DFT results

BaNiLiGa (R3m, #160) | r²SCAN | mass density: 4.998 g/cm³ | avg. NN distance rNN: 2.656 Å | lattice parameter a: 4.325 Å | average distance from the Ba site to its 11 nearest neighbors: 3.439 Å
Cd2HfO4 (C2/m, #12) | r²SCAN | directional harmonic mean hole mass ⟨1/mh*⟩⁻¹: 1.690 m₀